Calculated properties

With WC, we obtain for GeSeO (P3₁, trigonal) (remark: doubtful: it includes the strain energy of another functional's geometry) a mixing enthalpy with respect to P3121 GeO₂ and P3121 GeSe₂ of 66.60 meV atom⁻¹.
Calculations on Ge₃Se₂O₄ (P1, triclinic) with SevenNet-0 (machine-learned potential) (remark: doubtful: the cell and its end members may not have kept one structure) yield a mixing enthalpy with respect to P3121 GeO₂ and P3121 GeSe₂ of 104.7 meV atom⁻¹.